DFT results

monoclinic ScIn2GaO6 (Cm), neutral antisite Ga on the In sublattice (site 1 of 2), 30-atom cell, from the pure elements by r2SCAN => ΔEf -0.72 eV
monoclinic HfNb2TiO8 (Pm), neutral Nb vacancy (site 2 of 2), 24-atom cell, from the pure elements by MACE-MPA-0 (machine-learned potential) => ΔEf 4.33 eV
rhombohedral Mg2CoZn3 (R-3m), neutral antisite Mg on the Zn sublattice, 24-atom cell, from the pure elements by PBEsol => ΔEf 0.74 eV
triclinic La8Ru3Pt2 (P-1), neutral antisite Pt on the La sublattice (next to 2 Pt and 2 Ru), 26-atom cell, from the pure elements by optB88-vdW (remark: doubtful: it includes the strain energy of another functional's geometry) => ΔEf 1.32 eV
trigonal YSc4InN6 (P3m1), neutral antisite In on the Sc sublattice (site 1 of 4), 36-atom cell, from the pure elements by PBEsol => ΔEf 4.56 eV
MgCu2O4 (Imma), neutral Mg-on-Cu antisite (6-fold site), 28-atom cell, from the pure elements by PBEsol (remark: doubtful) => ΔEf -3.17 eV
tetragonal Sr3Ru4Sn4 (I-42m), neutral Sr interstitial, 33-atom cell, from the pure elements by HSE06 (remark: doubtful: it includes the strain energy of another functional's geometry) => ΔEf 2.52 eV
monoclinic Ag2HgGeS2Se2 (C2), neutral antisite Se on the S sublattice, 32-atom cell, from the pure elements by SevenNet-l3i5+D3(BJ) (machine-learned potential) => ΔEf 0.26 eV
orthorhombic GaAl3P3As (Amm2), neutral antisite As on the Al sublattice (next to 4 P), 32-atom cell, from the pure elements by TM (remark: doubtful: it includes the strain energy of another functional's geometry) => ΔEf 2.67 eV
trigonal ZnNbF6 (P312), neutral H at an interstitial site, 24-atom cell, from the pure elements by TM (remark: doubtful: it includes the strain energy of another functional's geometry) => ΔEf 0.32 eV
triclinic Li6CuB4O10 (P1), neutral O vacancy (site 9 of 10), 42-atom cell, from the pure elements by BEEF-vdW (remark: doubtful: it includes the strain energy of another functional's geometry) => ΔEf 4.86 eV
trigonal Zr2Pt3Se10 (P-3m1), neutral antisite Se on the Pt sublattice (site 2 of 2), 45-atom cell, from the pure elements by vdW-DF2 (remark: doubtful: it includes the strain energy of another functional's geometry) => ΔEf 1.86 eV
tetragonal MgAgCu2 (I-4m2), neutral antisite Cu on the Ag sublattice, 32-atom cell, from the pure elements by r2SCAN+SOC (remark: doubtful: it includes the strain energy of another functional's geometry) => ΔEf 0.02 eV
monoclinic Ti6N5 (C2/m), neutral N interstitial, 33-atom cell, N-rich by SCAN (remark: doubtful: it includes the strain energy of another functional's geometry) => ΔEf -2.87 eV
tetragonal Au5Ag (P4/mmm), neutral Ag vacancy, 24-atom cell, Ag-rich by r2SCAN => ΔEf 0.86 eV
orthorhombic GaAl3PAs3 (Pmm2), neutral As vacancy (next to 4 Al), 32-atom cell, from the pure elements by PET-OMat-S (machine-learned potential) => ΔEf 3.63 eV
tetragonal Rb2VF4 (I4/mmm), neutral F vacancy (next to 2 V), 28-atom cell, from the pure elements by r2SCAN => ΔEf 6.61 eV
PtPdF5 (C2/c), neutral Pt-on-Pd antisite, 28-atom cell, from the pure elements by PET-OMat-S (machine-learned potential) => ΔEf 0.73 eV
HfPd6Zn5 (Cmmm), neutral Pd vacancy (next to 2 Hf, 4 Pd and 6 Zn), 36-atom cell, from the pure elements by PET-MAD-S 1.6 (machine-learned potential) => ΔEf 1.98 eV
Ga7AlAs7Sb (R3m), neutral Ga vacancy (site 2 of 7), 48-atom cell, from the pure elements by r2SCAN+D4 (remark: doubtful: it includes the strain energy of another functional's geometry) => ΔEf 1.83 eV
Sc2IrAl (P4/mmm), neutral Sc vacancy, 32-atom cell, from the pure elements by PET-MAD-S 1.6 (machine-learned potential) => ΔEf 2.56 eV
hexagonal Sc3C2Sb (P63/mmc), neutral Sb vacancy, 36-atom cell, from the pure elements by PET-OMat-S (machine-learned potential) => ΔEf 1.20 eV
rhombohedral Y8Si3Te4Se (R-3m), neutral Y vacancy (next to 3 Si and 3 Te), 32-atom cell, from the pure elements by PBEsol => ΔEf 4.44 eV
Ti5TaC5 (P-1), neutral Ta-on-Ti antisite (site 2 of 3), 33-atom cell, from the pure elements by SCAN+rVV10 (remark: doubtful: it includes the strain energy of another functional's geometry) => ΔEf 0.47 eV